Simulation summary

Compound  System  Functional  Remark  NQCC C_Q for ¹⁷O [MHz]  Quadrupolar asymmetry
amorphous InGaZnO4  O atom (neighbours Ga at 1.89 Å (which has 4 O), Zn at 2.06 Å (4 O), Zn at 2.08 Å (3 O), In at 2.17 Å (5 O); 2.83 Å from the defect) at interstitial H (charge -1; as H on metal; nearest metals Zn at 1.6 Å, Zn at 1.7 Å, Zn at 3.0 Å, Ga at 3.1 Å and Zn at 3.2 Å)  HSE06 on r²SCAN geometries  such values missed their lab check; a learned potential made the glass; usually not the lowest form at this charge  2.62  0.46